- F-terminated Si(100)-(2×1) (one F per dimer atom), etch step F(g) → F (on the site's neighbour Si), with the surface's Si-Si parted (the first reaction of F• near the Si-Si back bond of (*Ge)(*Si)(*SiF)SiF; Ge in place of one of the site's Si neighbours), 1.18 nm² supercell: RPBE//r2SCAN+rVV10 (remark: not checked against measurements) product energy relative to the separated reactants -3.04 eV
- CH3OH* → CH2OH* + H* on Rh(211) precovered with 9.4 CO/nm², 1.07 nm² surface supercell: r2SCAN+rVV10//rev-vdW-DF2 (remark: not checked against measurements; the slab's lower magnetic state isn't used) reaction energy relative to isolated adsorbed species, without coadsorbate interactions 0.60 eV
- loss of one H atom from adsorbed CH2C(O)CHC(CH2)O to the Ir(100) surface, leaving CH2C(O)CHC(CH)O* and H*: rev-vdW-DF2 (remark: not checked against measurements) reaction energy relative to isolated adsorbed species, without coadsorbate interactions -0.07 eV
- the reaction SiCl2* → SiCl* + Cl* on Co/Si-terminated CoSi2(110): r2SCAN+rVV10//rev-vdW-DF2 (remark: not checked against measurements) reaction energy relative to isolated adsorbed species, without coadsorbate interactions -0.70 eV
- the reaction N2H4* → NH2NH* + H* on Mo(321) precovered with 3.6 N(CH3)2 per nm², 1.11 nm² cell: RPBE//rev-vdW-DF2 (remark: not checked against measurements) reaction energy relative to isolated adsorbed species, without coadsorbate interactions -1.35 eV
- CH3C(CH)CH(ads) → CH3C(C)CH(ads) + H(ads) on Al/Cu-terminated θ-CuAl2(101): RPBE//rev-vdW-DF2 (remark: not checked against measurements; the surface itself rearranges) reaction energy relative to isolated adsorbed species, without coadsorbate interactions 0.41 eV
- Si0.5Ge0.5(100)-(2×1), with one Cl on each dimer atom, etch step (*Ge)SiCl3 + *Ge-Cl → *Ge + *Ge + SiCl4(g) (SiCl4 leaving, with a neighbour's Cl; once the site has reacted with 2 Cl2), at the Si that starts bonded to Cl at 2.07, Cl at 2.07, Cl at 2.08, Cl at 2.68 and Ge at 2.55 Å, whose 2.55 Å bond breaks, 1.22 nm² cell: r2SCAN+rVV10 (remark: this method missed its lab check on desorption; includes the strain of a crowded layer; may include the relief of strain in an etched pit; one random arrangement of the alloy) reaction energy E_rxn with the separated products as the final state -1.55 eV, desorption energy of the gas-phase product 0.32 eV
- La2O3 (amorphous), reaction La-O + CH3OH → La-OCH3 + H-O of one molecule with one La-O bond, at one 2.37 Å bond chosen for a low-lying TS, where the attacked La has 5 O neighbors and the leaving O has 4 La, at 103°, 112° and 139° to the bond: PBE0-D3(BJ) on r2SCAN+rVV10 geometries (remark: the same calculation in r2SCAN+rVV10 missed its lab check on reaction energies; a learned potential made the glass; other bonds change too; the search is unsure in glasses with a metal; the molecule falls apart with no barrier; the attacked bond doesn't fully break) ΔrE relative to the infinitely separated molecule and glass, negative if exoergic -0.87 eV
- surface reaction C2H6* → C2H5* + H* on aluminum-terminated D023-ZrAl3(110): RPBE//rev-vdW-DF2 (remark: not checked against measurements) reaction energy relative to isolated adsorbed species, without coadsorbate interactions 0.38 eV
- β-Si3N4(0001) with Cl and NH coverages of 6.0 and 6.0 nm⁻², etch step (*N)2(*NH)SiCl + HF(g) + H2O(g) → (*N)2SiClF + *NH2 + H2O(g) (HF breaking the Si-N back bond (to *NH), with H2O as the proton's relay), 1.50 nm² supercell: HSE06-D3(BJ)//r2SCAN+rVV10 with a ωB97M-V cluster correction (remark: not checked against measurements; the path runs on past a lower adduct) reaction energy from separated reactants to separated products 1.43 eV, ΔE (separated reactants → adsorbed products) 1.22 eV, desorption energy of the gas-phase product 0.21 eV
- silylated a-SiO2 (OSiMe3: 2.1 nm⁻², OH: 2.1 nm⁻²), etch step (*O)3Si(OH) + HF(g) + H2O(g) → (*O)2SiF(OH) + *OH + H2O(g) (HF breaking the Si-O back bond, with H2O as the proton's relay), Si site with initial Si-O bond lengths of 1.60, 1.61, 1.62 and 1.65 Å, cleavage of the 1.61 Å bond, 1.45 nm² surface cell: HSE06-D3(BJ)//r2SCAN+rVV10 (remark: not checked against measurements; one patch of a glass that a learned potential made; one site of one small amorphous model; the product is barely a minimum) ΔE (separated reactants → adsorbed products) 0.46 eV
- loss of one H atom from adsorbed Pt(CH2CHCH2)2 to the Pt(111) surface, leaving Pt(CH2CHCH2)(CH2CCH2)* and H*: RPBE//rev-vdW-DF2 (remark: this method puts whole depositions too far uphill) reaction energy relative to isolated adsorbed species, without coadsorbate interactions 0.10 eV